## SbBO3 [P2_1], gap: HSE06, wavelength: 589, thickness: 500
r2SCAN with independent particles and HSE06's gap results
high-frequency dielectric constant ε∞ in the independent-particle approximation: 3.67